Simulation summary

hydroxylated w-ZnO(0001) with a bridging OH coverage of 5.6 nm⁻², surface Zn atom (bonded to 3 O, and to P of the adsorbate; 1.4 Å below the adsorbate-free surface's top heavy atom) beside intact adsorbed PH3, coverage 0.92 per nm²
functional: r2SCAN ΔSCF on r2SCAN+rVV10 geometries
remark: its lab check passed, but had no case like this; the slab has an unscreened polarization field; the slab's own field lowers the top's lines by roughly 0.2 eV against the substrate's; a bond of the surface opens
core-level Zn 2p3/2 binding-energy shift (relative to the substrate's own line): 0.45 eV
initial-state part of the Zn 2p3/2 shift (relative to the substrate's own line): 0.69 eV